Calculations on chalcopyrite CuGaSe$_2$ in I$\bar{4}$2d, #122 (at 4 GPa) with SevenNet-l3i5 (machine-learned potential) yield a lowest optical phonon at the zone centre (negative if imaginary) of 52.23 cm⁻¹.
Calculations on ordered PbS$_{0.5}$Se$_{0.5}$ in Pmm2, #25 with revPBE yield a lowest optical phonon at the zone centre (negative if imaginary) of -32.55 cm⁻¹.